Compound, Symmetry, Method, Result
LiAlSeS, Cc, "a calculation of effective masses (r²SCAN on HSE06's structure, without spin-orbit coupling)", mean hole mass 1.96 mₑ; density-of-states mass of the electrons 0.42 mₑ; electron mass in the lightest direction 0.39 mₑ; electron mass in the heaviest direction 0.50 mₑ; electrons' distance to the next band at their edge 0.49 eV; density-of-states mass of the holes 4.24 mₑ
BaSrPt, F4̄3m, r2SCAN, volume 35.7 Å³/atom